When As1 Ca3 Ga1 O3 in P63/mmc, No. 194 is calculated with GGA-PBEsol (remark: doubtful), the mean clamped-ion dielectric constant is 6.632 and the long-wavelength refractive index n_∞ averaged over polarisation directions is 2.575.